* the gas-phase dissociative ionization e⁻ + Rh(Me-amd)2 → Rh(Me-amd)⁺ + Me-amd + 2 e⁻, Me-amd: N,N'-dimethylacetamidinato: B2GP-PLYP-D3(BJ)//ωB97X-D3(BJ) (remark: not checked against measurements) thermochemical threshold energy at 0 K 10.44 eV